First-principles data

When Ho3Pt (space group Pnma, #62) is calculated with r²SCAN, the field gradient Vzz (Pt) is 28.3 ×10²¹ V/m² and the field gradient's asymmetry (Pt) is 0.55.
We ran r²SCAN on Ga2IrPdSr (space group I-4m2, #119) and found that its field gradient Vzz (Ir) is 2.81 ×10²¹ V/m² and its field gradient's asymmetry (Ir) is 0.00.
When Cr on V's site in tetragonal LaVO4 (space group I41/amd) (in the growth that favours it most) is calculated with r2SCAN with HSE06 band edges, the formation energy with Fermi level in mid gap is -0.60 eV.
We ran r2SCAN+rVV10 shifted to the HSE06 gap on Fe4Se3Te (space group Amm2, #38) and found that its refractive index at 589 nm (along a) is 3.86, its refractive index at 589 nm (along b) is 3.82 and its refractive index at 589 nm (along c) is 2.81.